r2SCAN + SOC run on Cs2CdSn (Cmcm) finished: spin-splitting energy ΔE (VB) = 0.00 meV, valence-band spin-splitting coefficient α = 0.00 eV Å, SOC-induced conduction-band spin splitting = 0.00 meV, conduction-band spin-splitting constant α = 0.00 eV Å
r2SCAN + SOC run on LiPb2YSe4 (P2/m) finished: spin-splitting energy ΔE (VB) = 0.00 meV, valence-band spin-splitting coefficient α = 0.00 eV Å, SOC-induced conduction-band spin splitting = 0.00 meV, conduction-band spin-splitting constant α = 0.00 eV Å
r2SCAN + SOC run on Cd(PF6)Cl (P1) finished: spin-splitting energy ΔE (VB) = 2 meV, SOC-induced conduction-band spin splitting = 0.00 meV
r2SCAN + SOC run on monoclinic RbKVSeS2 (C2/m) finished: spin-splitting energy ΔE (VB) = 0.00 meV, valence-band spin-splitting coefficient α = 0.00 eV Å, SOC-induced conduction-band spin splitting = 0.00 meV, conduction-band spin-splitting constant α = 0.00 eV Å